Computed values

Ni2SSe2 (R-3m), at 1.5 GPa by r²SCAN+rVV10 => unit cell dimension a 3.432 Å, lattice parameter c 23.05 Å, density ρ 6.516 g cm⁻³, average nearest-neighbor distance 2.348 Å, distance from sulfur to the closest atom in its first coordination shell 2.434 Å, maximum distance from S to its first-shell neighbors 2.434 Å
PtSnZrSe6 (R3), at 1 GPa by r²SCAN+D3(BJ) => unit cell dimension a 6.461 Å, lattice parameter c 17.99 Å, density ρ 6.732 g cm⁻³, average nearest-neighbor distance 2.566 Å, avg. NN distance at the Zr site (6 neighbors) 2.703 Å
C8H8O2Te2 (P-1), at 6 GPa by r²SCAN+D3(BJ) => unit cell dimension a 3.397 Å, unit-cell parameter b 5.470 Å, lattice parameter c 9.951 Å, density ρ 3.570 g cm⁻³, average nearest-neighbor distance 1.243 Å, distance from oxygen to the closest atom in its first coordination shell 1.257 Å
Ca3BaGe4O12 (Pm) by PBEsol => unit cell dimension a 5.360 Å, unit-cell parameter b 7.549 Å, lattice parameter c 5.363 Å, density ρ 5.663 g cm⁻³, average nearest-neighbor distance 2.007 Å, β (conventional cell) 90.25 degrees